First-principles data

SrRuH$_{8}$ (space group Pmmn) by r2SCAN+rVV10 => density 3.65 g/cm³, cohesive energy E$_{c}$ 3.03 eV per atom
3R-AgScO$_{2}$ by r2SCAN+rVV10 => density 5.63 g/cm³, signed distance to the hull of all other phases (positive above) -24 meV/atom, cohesive energy E$_{c}$ 5.80 eV per atom
VSbO$_{4}$ (vanadium antimonate) (space group Pmn2$_{1}$) by r²SCAN => density 3.93 g/cm³, cohesive energy E$_{c}$ 5.15 eV per atom [experimental value: VSbO4 (P42/mnm): density 5980 kg/m³]
Ag$_{2}$SrO$_{2}$ (space group I4$_{1}$/amd) by r²SCAN => density 6.68 g/cm³, signed distance to the hull of all other phases (positive above) 49 meV/atom, cohesive energy E$_{c}$ 3.92 eV per atom